First-principles data

PdSnSe3 in C2/m, electrons
functional: HSE06 with spin–orbit coupling
thermopower at 600 K for a doping level of 1e+18 cm⁻³: -533 uV/K
thermopower at 600 K for a doping level of 1e+19 cm⁻³: -337 uV/K
thermopower at 600 K for a doping level of 1e+20 cm⁻³: -159 uV/K
thermopower at 600 K for a doping level of 1e+21 cm⁻³: -73 uV/K

Na3Ca2BiO6 in Fddd
functional: r²SCAN
square root of the per-axis mean-square displacement (MSD) of Na at 0 K: 0.065 Å
square root of the per-axis mean-square displacement (MSD) of Ca at 0 K: 0.045 Å
square root of the per-axis mean-square displacement (MSD) of Bi at 0 K: 0.027 Å
square root of the per-axis mean-square displacement (MSD) of O at 0 K: 0.057 Å

HoVO3 in Pnma, at 300 K
functional: r2SCAN+U
3rd-order/2nd-order force ratio in percent for thermal displacements with classical statistics: 15
percent 4-phonon contribution to τ⁻¹ of heat-carrying phonons: 6
Wigner coherence term as a percentage of total κL: 7

marcasite-type iron diselenide in Pnnm
functional: r²SCAN
highest polar longitudinal optical phonon frequency: 353 cm-1

MnCr2TeO8 in Cmmm, calculated at 300 K
functional: r2SCAN+U
3rd-order/2nd-order force ratio in percent for thermal displacements with classical statistics: 13
percent 4-phonon contribution to τ⁻¹ of heat-carrying phonons: 4
Wigner coherence term as a percentage of total κL: 1

YBr3 in R-3, at 300 K
functional: r2SCAN+rVV10
phonon thermal conductivity (κph): 0.89 W/m-K
kL (no isotope scattering): 0.90 W/m-K
polycrystalline lattice thermal conductivity (100 nm grain size): 0.75 W/m-K
lattice contribution to the thermal diffusivity: 0.76 mm²/s
isochoric heat capacity Cv: 1.17 MJ/(m³ K)
mode-heat-capacity-weighted average anharmonic linewidth as a percentage of frequency: 2.7

CsHS2O7 in P-1, electron transport
functional: r2SCAN with spin–orbit coupling
thermopower at 600 K for a doping level of 1e+18 cm⁻³: -515 uV/K
thermopower at 600 K for a doping level of 1e+19 cm⁻³: -319 uV/K
thermopower at 600 K for a doping level of 1e+20 cm⁻³: -141 uV/K

Ba2Nb2O7 in C2/m, electron transport
functional: HSE06 with spin–orbit coupling
thermopower at 900 K for a doping level of 1e+18 cm⁻³: -702 uV/K
thermopower at 900 K for a doping level of 1e+19 cm⁻³: -504 uV/K
thermopower at 900 K for a doping level of 1e+20 cm⁻³: -312 uV/K
thermopower at 900 K for a doping level of 1e+21 cm⁻³: -148 uV/K

KTiPSe5 in C2/m, p-type conduction
functional: HSE06 with spin–orbit coupling
thermopower at 900 K for a doping level of 1e+18 cm⁻³: 753 uV/K
thermopower at 900 K for a doping level of 1e+19 cm⁻³: 556 uV/K
thermopower at 900 K for a doping level of 1e+20 cm⁻³: 358 uV/K
thermopower at 900 K for a doping level of 1e+21 cm⁻³: 165 uV/K

shandite-type Co3InSnS2, p-type conduction
functional: r2SCAN with spin–orbit coupling
remark: The undoped crystal's own electrons and holes change the coefficient by 10 μV/K or more up to 10¹⁹ per cm³ at 300 K, up to 10²⁰ at 600 K and up to 10²¹ at 900 K, and the second set's often at heavier doping and lower temperature too. Those values hang on the gap, and on giving electrons and holes the same relaxation time. r2SCAN usually makes a gap too narrow. HSE06 gives these bands a gap of 0.62 eV
thermopower at 300 K for a doping level of 1e+18 cm⁻³: 245 uV/K
thermopower at 300 K for a doping level of 1e+19 cm⁻³: 374 uV/K
thermopower at 300 K for a doping level of 1e+20 cm⁻³: 207 uV/K
thermopower at 300 K for a doping level of 1e+21 cm⁻³: 65 uV/K

MnIrS3 in R-3, calculated at 300 K
functional: r²SCAN
phonon frequency at 50% of cumulative κ_lat (grain size 100 nm): 62 cm-1
phonon frequency at 90% of cumulative κ_lat (grain size 100 nm): 146 cm-1

Li6AsS5I in Cc
functional: r²SCAN
refractive index with the optical electric field at polar angle 67° from the z-axis and azimuthal angle 0° from the x-axis: 1.987
refractive index with the optical electric field at polar angle 23° from the z-axis and azimuthal angle 180° from the x-axis: 1.993
refractive index for light polarized along the b axis: 2.008